Simulation summary

Calculations on a hydrogen interstitial in monoclinic monocalcium gallate (P2₁/m, #11) with the study of a defect in DD-RSH-CAM (on r²SCAN's structures) yield a donor level below the conduction band minimum (DD-RSH-CAM) of 1.21 eV, a DD-RSH-CAM acceptor transition level of the defect relative to the valence band maximum of 5.54 eV and a min(E_T − E_V, E_C − E_T) for the deepest defect level in DD-RSH-CAM of 1.21 eV.